First-principles data

formula & space group & system & functional & remark & A$_{iso}$(¹⁹³Ir) [MHz] \\
\hline
C & Fd-3m, No. 227 & substitutional iridium ($\mathrm{Ir_{C}}$), charge 0, spin 1/2, about C3v symmetry, nucleus: Ir with 12 C at 1.84 to 2.58 Å, part of the defect and with the most spin & DD-PBE0 on HSE06 geometries & transition-metal guests' couplings missed their lab check; much of the isotropic part may be the PAW potential's error; the PAW potential made test molecules' isotropic parts too large; the orbital term is left out, and may be large; the isotropic part lacks core polarization & 5.84 \\
monoclinic HfO$_2$ & - & iridium dopant on a hafnium site ($\mathrm{Ir_{Hf}}$), charge 0, spin 1/2, about C1 symmetry, nucleus: Ir with 6 O at 1.94 to 2.13 Å, part of the defect and with the most spin & HSE06 & transition-metal guests' couplings missed their lab check; much of the isotropic part may be the PAW potential's error; the PAW potential made test molecules' isotropic parts too large; the orbital term is left out, and may be large; the isotropic part lacks core polarization; in a test radical the isotropic part was over 25% off the all-electron value & -57.4 \\